DFT results

| compound | symmetry | functional | result |
|---|---|---|---|
| La2AuIn2 | C2/m | r²SCAN | width of hyperbolic range 0.00 eV; mean interband ε2 from 800 to 2500 nm 31 |
| ordered Ta0.5Nb0.5Mn | P4/mmm | r²SCAN | unscreened plasma energy of free electrons 4.86 eV; lowest plasmon 22.04 eV; sunlight absorbed by an opaque piece 42 %; daylight through a 10 nm film 9 %; width of hyperbolic range 0.00 eV; mean interband ε2 from 800 to 2500 nm 13 |
| SrTaRuAs2 | I-4m2 | r²SCAN | mean Bader basin volume (Sr) 19.3 Å³; mean Bader basin volume (Ta) 15.0 Å³; mean Bader basin volume (Ru) 19.9 Å³; mean Bader basin volume (As) 25.7 Å³ |
| SbP | C2/m | r²SCAN+rVV10 | states at Fermi level with spin-orbit coupling 0.23 per eV per atom |